First-principles data

Within r²SCAN+rVV10, EtSH adsorbed on bare amorphous Al2O3 (coverage 0.90 per nm², reacted: split into C2H5S (on Al) and H (on O), 1 S-H bond opened) (remark: not checked against measurements; one small patch, and a learned potential made the glass; other products may be lower) is found to have a reactive adsorption energy relative to the gas-phase molecule (negative = exothermic) of -1.80 eV.

An O atom (bonded to 3 Ga; 3.68 Å from the defect) at an O vacancy with one H 3.0 Å away (charge -1; as H on metal; the missing O was bonded to 3 Ga; the metals nearest to the vacant site are Ga at 1.0 Å, Ga at 1.8 Å, Ga at 2.5 Å, Ga at 3.0 Å and Ga at 3.2 Å) in amorphous form of Ga₂O₃ was studied in HSE06 on r²SCAN geometries (remark: such values missed their lab check; a learned potential made the glass; metals trap two of the electrons; includes a lasting rearrangement of the glass; the sign means little, as η is near 1), where its electric quadrupole coupling constant C_Q of the O-17 nucleus equals 4.55 MHz.

Within B3LYP-D4/C-PCM, Si-N bond breaking by H₃PO₄(aq) in SiCN modeled as a Si(OH)₃-N(CH₃)SiH₃ cluster (extra explicit waters: 3, etchant: 1 M, mechanism: associative) (remark: this method missed its lab check; ωB97M-V's Si-N barriers are far below those from measured etch rates) is found to have a ΔG(lower → upper point) at T = 25 °C using the barrier-determining pair from ωB97M-V of 30.0 kJ mol⁻¹.

An In atom (bonded to 5 O and 1 H; to 6 O without the defect; 2.11 Å from the defect) at an O vacancy holding two H (charge +2; as one H on metal and a hydroxyl; the missing O was bonded to 1 In and 2 Ga; nearest metals Ga at 1.9 Å, In at 2.1 Å, Ga at 2.5 Å, In at 3.1 Å and Ga at 3.5 Å) in amorphous phase of In-Ga-Zn-O with 2:3:1 cation stoichiometry was studied in HSE06 on r²SCAN geometries (remark: such values missed their lab check, which had only other elements; a learned potential made the glass), where its ¹¹⁵In quadrupolar coupling constant C_Q equals 248 MHz.